Calculated properties

| Crystal | System | Method | Remark | Principal ²⁹Si hyperfine value (smallest in size) [MHz] | Principal ²⁹Si hyperfine value (middle in size) [MHz] | Principal ²⁹Si hyperfine value (largest in size) [MHz] |
|---|---|---|---|---|---|---|
| silicon | Sc interstitial defect (Sc_i), charge 0, spin 3/2, about Td symmetry, nucleus: Si with 4 Si at 2.34 to 2.45 Å and 1 Sc at 2.79 Å, 2.79 Å from the atom with the most spin, mean of 6 alike | HSE | the ground state is unsure; sensitive to the k-mesh; the isotropic part lacks core polarization | 3.71 | -3.80 | 3.88 |